Computed values

With MACE-MPA-0 (machine-learned potential), we obtain for Ir2RuCr in P4/mmm a bulk modulus of 318 GPa. With SCAN+rVV10, we obtain for RuRb2I6 in Fm-3m (remark: doubtful: it includes the strain energy of another functional's geometry) a formation energy from the elements of -1.03 eV/atom. With N12-SX, we obtain for NiNa3O2 in P4_2/mnm a magnetization M of 0.17 μB per atom. Calculations on IrCs2Br5 in P4/mmm with MACE-MPA-0 (machine-learned potential) yield a formation energy from the elements of -1.16 eV/atom. With HSE, we obtain for YLa6Se8 in Fm-3m a calculated band-gap energy of 0.00 eV. Calculations on Ir2Co3PtFe2 in Pmmm with GGA-PBEsol yield a magnetization M of 1.01 μB per atom. With r²SCAN, we obtain for Pt4RhCuTi6 in Cmmm a density of states N(E) averaged over approximately E_F ± 0.4 eV of 0.999 states/eV per atom and a configurational energy (I4/mmm ordering taken as zero) of -1.777 meV atom⁻¹. Calculations on WSrO4 in I4_1/amd (at the lattice parameters of BaWO4) with SevenNet-0 (machine-learned potential) yield an elastic stiffness constant C44 of 11.86 GPa, a Poisson's ratio (Hill) of 0.296, a polycrystalline longitudinal sound velocity of 2.949 km/s, a shear sound speed (polycrystalline) of 1.587 km/s and a θ_D from elastic constants of 193.9 K. With r²SCAN, we obtain for Li14P2N6O3 in P-3 ((0001) plane strained biaxially by +1.2%) an E_strain of 1.139 meV atom⁻¹ and an average in-plane stress (σ_xx + σ_yy)/2 (tensile > 0) of 2.603 GPa. With MGGAC, we obtain for In4AgTa5 in P4/mmm a reflectance at 589 nm of 51.01 %, a refractive index at 589 nm of 2.618, an Im(ñ) at 589 nm of 2.878, a refractive index at 193 nm of 2.000 and an Im(ñ) at 193 nm of 2.565. With HSE, we obtain for Al5Ag3 in Cm ((001) plane strained biaxially by +2%) a volume of 16.8 Å^3/atom. Calculations on AgPtF6 in R-3 (P = 4 GPa) with PET-OMat-S (machine-learned potential) yield a volume of 13.2 Å^3/atom.